DFT results

Q: What does LDA give for NbMoCSi in P3m1?
A: The average volume per atom is 12.7 Å³/atom.

Q: What does PBE give for tetragonal CuCoTi2 in P4/mmm, no. 123?
A: The N(E) within ~0.2 eV of EF is 1.222 states/eV per atom, the ⟨vF⟩ is 2.427 10⁵ m/s and the spin polarisation of the electronic states near the Fermi level is 2.33 %.